DFT results

Task: estimate the r²SCAN result for HfNb2Mn3 (P4/mmm).
Answer: Nb–Mn nearest-neighbor distance 2.62 angstrom and Hf–Mn nearest-neighbor distance 2.72 angstrom